First-principles data

crystal & case & functional & remark & nuclear quadrupole coupling constant C_Q of ¹⁷O [MHz] & EFG tensor asymmetry \\
\hline
amorphous form of InGaZnO$_{4}$ & O atom (bonded to 2 In and 2 Ga; 2.91 Å from the defect) at an O vacancy holding one H (charge +1; as H on metal; the missing O was bonded to 1 In, 1 Ga and 1 Zn; nearest metals Ga at 1.7 Å, Zn at 2.1 Å, In at 2.3 Å, Zn at 2.8 Å and Zn at 3.0 Å) & DFT-r2SCAN & such values missed their lab check; a learned potential made the glass & 0.91 & 0.42 \\